Computed values

Compound & Symmetry & Theory & Average volume per atom [Å3/atom] \\
\hline
Al2 B3 Ga1 P6 & #156 & GGA-PBEsol & 15.7 \\